Calculated properties

harmonic transition-state theory on optB88-vdW//rev-vdW-DF2 predicts that the dissociation step *Mo(C2H4)F4 → *MoF4 + *C2H4 on the (110) facet of Mo (remark: the same calculation in rev-vdW-DF2 missed its lab check on barriers; the saddle has no imaginary mode on a rigid slab) has a log10(k_1/s⁻¹), forward step, T = 200 °C of 6.0, a log10(k_1/s⁻¹), forward step, T = 300 °C of 7.2, a log10(k_1/s⁻¹), forward step, T = 400 °C of 8.1 and a log10 of the reverse rate coefficient in s⁻¹ per surface site at 300 °C, for unit coverages of the reacting species of 2.4.
HSE gives a-Al2O3/a-In3GaZn2O8 interface with a nearby oxygen vacancy (interface 1, depth 3.2 Å into a-Al2O3, 3 aluminum neighbors) (remark: one site in one model) a total spin magnetic moment (q = +2) of 0.00 μ_B and a d(Al–Al), shortest across the vacancy in the +2 charge state of 3.31 Å.
r²SCAN predicts that a Zn atom (bonded to 4 O at 1.97 to 2.17 Å) in amorphous In-Ga-Zn oxide (In:Ga:Zn = 1:3:6) (defect-free, quenched sample 2) (remark: such values missed their lab check; a learned potential made the glass) has a ⁶⁷Zn quadrupole coupling constant (C_Q) of -24.9 MHz and a η_Q of 0.65.
ωB97M-V//ωB97X-D3(BJ) gives gaseous Mo(O)H (name: hydridooxomolybdenum) a ground-state spin multiplicity (2S + 1) of 4.
HSE06 on r2SCAN geometries gives a Ga atom (neighbours O at 1.81, 1.81 and 1.92 Å; nearest metal Zn at 2.55 Å; 3.02 Å from the defect) with the most spin in its sphere at an O vacancy holding one H (charge 0; as H on metal; the missing O was bonded to 2 Ga and 1 Zn; nearest metals Zn at 1.6 Å, Ga at 1.8 Å, Zn at 3.0 Å, Ga at 3.0 Å and Zn at 3.4 Å) in amorphous Ga-Zn oxide (Ga:Zn = 1:2) (remark: a learned potential made the glass; this form is never the stable one in HSE06) a site-projected s spin magnetisation (PAW sphere) of 0.064 electrons, a p-orbital spin population in the atom's PAW sphere of 0.106 electrons and a l = 2 spin population in the atom's PAW augmentation sphere of 0.020 electrons.
r2SCAN on r2SCAN+rVV10 geometries predicts that an F atom (bonded to Sn; one of 4 alike) of gaseous tin tetrafluoride (SnF4) (isolated molecule) has a net Bader charge of the fluorine atom in the ground state of -0.67 e and a Bader charge on core-ionised F, counting the hole's positive charge of 0.06 e.
RPBE + transition-state theory with r2SCAN vibrations gives orthorhombic AlCu3 in Pmmn (Al-rich by 0.2 at.%, lattice parameter a smaller than b) (remark: the same calculation in r2SCAN missed its lab check on diffusion in compounds; leaves out a mechanism that could be faster; a lower path may exist) an Arrhenius activation energy of the a-axis mass-transport diffusion coefficient of complete formula units (not a tracer coefficient) at 300 °C of 1.56 eV, a log10[D_f.u. (cm² s⁻¹)] for net mass transport, not tracer diffusion, at 100 °C, ∥ a of -23.9, a log10[D_f.u. (cm² s⁻¹)] for net mass transport, not tracer diffusion, at 300 °C, ∥ a of -16.9 and a log10[D_f.u. (cm² s⁻¹)] for net mass transport, not tracer diffusion, at 400 °C, ∥ a of -14.7.
r²SCAN predicts that Cu in Fm-3m (under a constant hydrostatic pressure of 4 GPa, in tension along [100], other stresses relaxed, stress and strain counted from the hydrostatic state) (remark: not checked against measurements; in r2SCAN an instability sets in before the peak) has an ideal strength in tension (first peak of the true stress vs. strain curve) of 31.9 GPa and an engineering strain corresponding to the ideal tensile strength of 37.5 %.